When K2Cu3Ge5O14 (space group P-1) is calculated with r2SCAN+U with independent particles and r2SCAN+U's gap, at 589 nm, the double refraction at 589 nm (if that is longer than the direct-gap wavelength) is 0.193 and the refractive index at 589 nm (for photon energies below the direct gap) is 1.93. We ran Meep, on r2SCAN with the gap of HSE06 on orthorhombic gadolinium scandium oxide and found that its wire-grid extinction ratio (ER) at λ = 248 nm is 0.2 dB and its transmittance of the wire-grid polariser at a wavelength of 248 nm is 100 %. We ran DFT (r2SCAN) on Y2SiTe (space group I41/amd) (temperature: 300, grain: 50) and found that its τ_4ph⁻¹/τ_tot⁻¹ for heat-carrying modes (r2SCAN-BTE, T = 300 K) is 10.2 %, its κ-weighted median phonon MFP (r2SCAN, BTE, 300 K) is 41.6 nm and its bulk-normalised phonon thermal conductivity κ_ph/κ_ph,bulk at grain size d = 50 nm and T = 300 K (r2SCAN) is 52.2 %. We ran DFT (r2SCAN) on Zr5Al3C (space group P63/mcm) and found that its bulk modulus B_0 is 109 GPa.